{"formula": "tetragonal Sr2FeMoO6", "sg": "I4/m", "case": "vanadium atom occupying a Mo lattice site, substituted fraction x = 1/4", "xc": "GGA-PBEsol", "mean density of states in a window of roughly ±0.4 eV centred on EF [states/eV per atom]": 0.206, "electron spin polarization in an energy window around EF [%]": -63.70, "net magnetic moment of the simulation cell (spin only) [Bohr magnetons]": 17, "largest on-site spin moment [Bohr magnetons]": 3.663}
{"formula": "monoclinic AgCu2", "sg": "C2/m", "xc": "r²SCAN", "mean density of states in a window of roughly ±0.4 eV centred on EF [states/eV per atom]": 0.293}
{"formula": "Ti2ZnSn", "sg": "P4/mmm", "case": "Pb substituting for Sn, 1 in 8", "xc": "r2SCAN+SOC", "mean density of states in a window of roughly ±0.4 eV centred on EF [states/eV per atom]": 0.711}
{"formula": "rhombohedral VMoMnFeAl", "sg": "R3m", "case": "Ga atom occupying an Al lattice site (Ga_Al), substituted fraction x = 1/7", "xc": "optB88-vdW", "mean density of states in a window of roughly ±0.4 eV centred on EF [states/eV per atom]": 0.671}
{"formula": "orthorhombic Hf3Nb3B4", "sg": "Amm2", "xc": "DFT-LDA", "mean density of states in a window of roughly ±0.4 eV centred on EF [states/eV per atom]": 0.622}
{"formula": "CaAu7", "sg": "Fm-3m", "case": "neutral Au interstitial, 32-atom cell", "xc": "MS1", "mean density of states in a window of roughly ±0.4 eV centred on EF [states/eV per atom]": 0.292}
{"formula": "V5P3", "sg": "P63/mcm", "case": "Sb substituting for P, 1 in 12", "xc": "HSE03+SOC", "mean density of states in a window of roughly ±0.4 eV centred on EF [states/eV per atom]": 0.644}
{"formula": "tetragonal NiCu6Zn", "sg": "P4/mmm", "case": "neutral vacant Ni site (Va_Ni), 32-atom host supercell", "xc": "vdW-DF3-opt1", "mean density of states in a window of roughly ±0.4 eV centred on EF [states/eV per atom]": 0.380}
{"formula": "rhombohedral InGa4P2Sb3", "sg": "R3m", "case": "neutral P self-interstitial (P_i), 30-atom host supercell", "xc": "MS0", "mean density of states in a window of roughly ±0.4 eV centred on EF [states/eV per atom]": 0.124}
{"formula": "NaCl-type LaSb", "case": "neutral H at an interstitial site (H_i), 32-atom host supercell", "xc": "r²SCAN", "mean density of states in a window of roughly ±0.4 eV centred on EF [states/eV per atom]": 0.269}
{"formula": "Sc6IrCo5", "sg": "C2/m", "case": "Mn substituting for Co (site 1 of 3), 1 in 15", "xc": "GGA-PBEsol", "mean density of states in a window of roughly ±0.4 eV centred on EF [states/eV per atom]": 0.575, "electron spin polarization in an energy window around EF [%]": -15.18, "net magnetic moment of the simulation cell (spin only) [Bohr magnetons]": 2.183, "largest on-site spin moment [Bohr magnetons]": 2.397}
{"formula": "hexagonal LaNi4B", "sg": "P6/mmm", "case": "C atom occupying a B lattice site (C_B), substituted fraction x = 1/6", "xc": "r2SCAN+SOC", "mean density of states in a window of roughly ±0.4 eV centred on EF [states/eV per atom]": 0.568}
{"formula": "tetragonal Mg2TaPd9", "sg": "P4/mmm", "xc": "r²SCAN", "mean density of states in a window of roughly ±0.4 eV centred on EF [states/eV per atom]": 0.655}
{"formula": "trigonal Ba2Rh", "sg": "P-3m1", "xc": "HSEsol", "mean density of states in a window of roughly ±0.4 eV centred on EF [states/eV per atom]": 0.542}
{"formula": "monoclinic Cu2SnTe3", "sg": "Cm", "case": "Cd atom occupying a Cu lattice site (Cd_Cu), substituted fraction x = 1/10", "xc": "HSE", "mean density of states in a window of roughly ±0.4 eV centred on EF [states/eV per atom]": 0.227}
{"formula": "Ta2Pt9Ag", "sg": "P4/mmm", "case": "neutral Pt vacancy (site 2 of 4), 24-atom cell", "xc": "r2SCAN-L", "mean density of states in a window of roughly ±0.4 eV centred on EF [states/eV per atom]": 0.414}
{"formula": "Nb2W2S7Te", "sg": "P3m1", "case": "Sc substituting for W (site 2 of 2), 1 in 6", "xc": "r2SCAN+D3(BJ)", "mean density of states in a window of roughly ±0.4 eV centred on EF [states/eV per atom]": 0.503}
{"formula": "trigonal Hf3ZrS5Te3", "sg": "P3m1", "case": "neutral S self-interstitial (S_i), 48-atom host supercell", "xc": "rVV10", "mean density of states in a window of roughly ±0.4 eV centred on EF [states/eV per atom]": 0.240}
{"formula": "tetragonal La2Cu3MnGe4", "sg": "P-4m2", "case": "neutral antisite Mn on the Ge sublattice (Mn_Ge) (site 1 of 3), 30-atom host supercell", "xc": "r²SCAN", "mean density of states in a window of roughly ±0.4 eV centred on EF [states/eV per atom]": 0.326, "electron spin polarization in an energy window around EF [%]": 10.98, "net magnetic moment of the simulation cell (spin only) [Bohr magnetons]": 17.05, "largest on-site spin moment [Bohr magnetons]": 4.134}
{"formula": "SrIr6SiAs3", "sg": "P-6m2", "xc": "GGA-PBEsol", "mean density of states in a window of roughly ±0.4 eV centred on EF [states/eV per atom]": 0.407}
{"formula": "trigonal TaW3MoN5", "sg": "P3m1", "case": "neutral O at an interstitial site (O_i), 40-atom host supercell", "xc": "r2SCAN+D3(BJ)-ATM", "mean density of states in a window of roughly ±0.4 eV centred on EF [states/eV per atom]": 0.418}
{"formula": "Sc5Ge3", "sg": "P63/mcm", "case": "Nb substituting for Sc (8-fold site), 5% Nb", "xc": "WC", "mean density of states in a window of roughly ±0.4 eV centred on EF [states/eV per atom]": 0.710}
{"formula": "trigonal NbSnPtS6", "sg": "P3m1", "xc": "HSE", "mean density of states in a window of roughly ±0.4 eV centred on EF [states/eV per atom]": 0.185}
{"formula": "TiGe2", "sg": "P21/m", "xc": "SG4", "remark": "doubtful: the average over energy may be far from the value at the Fermi level itself, and can even change the other way", "mean density of states in a window of roughly ±0.4 eV centred on EF [states/eV per atom]": 0.383}
{"formula": "trigonal Ru4IrNi2", "sg": "P3m1", "xc": "LDA (VWN)", "mean density of states in a window of roughly ±0.4 eV centred on EF [states/eV per atom]": 1.156}
{"formula": "monoclinic GaBPSb", "sg": "Cm", "case": "Si atom occupying a P lattice site (Si_P) (next to 1 B), substituted fraction x = 1/6", "xc": "GGA-PBEsol", "mean density of states in a window of roughly ±0.4 eV centred on EF [states/eV per atom]": 0.116}
{"formula": "tetragonal La2PdCu3Al4", "sg": "P-4m2", "xc": "r²SCAN", "mean density of states in a window of roughly ±0.4 eV centred on EF [states/eV per atom]": 0.615}
{"formula": "orthorhombic HfMnSi", "sg": "Pnma", "xc": "r²SCAN", "mean density of states in a window of roughly ±0.4 eV centred on EF [states/eV per atom]": 0.681, "electron spin polarization in an energy window around EF [%]": -9.45, "largest on-site spin moment [Bohr magnetons]": 2.607}
{"formula": "Nb14VSn", "sg": "P4/mmm", "case": "Ta substituting for Nb (site 3 of 5), 1 in 28", "xc": "optB86b-vdW", "mean density of states in a window of roughly ±0.4 eV centred on EF [states/eV per atom]": 1.179}
{"formula": "monoclinic SnGe5", "sg": "P2_1/m", "case": "Si atom occupying a Sn lattice site (Si_Sn), substituted fraction x = 1/8", "xc": "optB88-vdW", "mean density of states in a window of roughly ±0.4 eV centred on EF [states/eV per atom]": 0.073}
{"formula": "cubic Ba6MgPbO2", "sg": "Fm-3m", "xc": "HSE", "mean density of states in a window of roughly ±0.4 eV centred on EF [states/eV per atom]": 0.609, "arithmetic mean of the Voigt and Reuss shear moduli [GPa]": 11.40, "E_Hill [GPa]": 30.56, "frequency of the highest optical mode at Γ in the computed cell [cm⁻¹]": 247.4, "Voigt-Reuss-Hill Poisson ratio ν_VRH": 0.341, "longitudinal sound velocity vl (polycrystalline) [km s⁻¹]": 2.980}
{"formula": "tetragonal WFePd6", "sg": "P4/mmm", "case": "Ni atom occupying a Fe lattice site (Ni_Fe), substituted fraction x = 1/4", "xc": "HSEsol", "remark": "doubtful: the cells may be in different spin or electronic states, so their differences needn't come from the stated change", "mean density of states in a window of roughly ±0.4 eV centred on EF [states/eV per atom]": 0.254, "electron spin polarization in an energy window around EF [%]": 2.73}